Simulation summary

| formula | space group | system | method | work function [eV] | experimental value |
|---|---|---|---|---|---|
| face-centered cubic Au | - | (11-20)-oriented surface, 10.3 Å film | hybrid DFT (HSE06) | 4.87 | Au (Fm-3m): work function = 5.1 eV (approximate value) |
| ScAg8 | I4/mmm | (100)-oriented surface, 8.6 Å film | r2SCAN+SOC | 4.28 | - |
| TaNi7As2 | I4/mmm | (100) surface, 5.5 Å film | SOGGA | 4.56 | - |
| MgPd4Sn2 | R-3m | (0001)-oriented surface, 21.7 Å film | DFT (PBEsol) | 4.40 | - |